Calculated properties

formula; space group; case; method; remark; result
diamond-cubic germanium; Fd-3m, No. 227; tungsten substitutional; DFT-r2SCAN; -; "d_min(W–Ge), q = 0 2.48 Å; Δr(W) from the lattice site, q = 0 0.09 Å"
orthorhombic germanium monoselenide; -; germanium-site tungsten; r2SCAN+rVV10; this charge state isn't settled; "d_min(W–Ge), q = -2 2.46 Å; Δr(W) from the lattice site, q = -2 0.89 Å"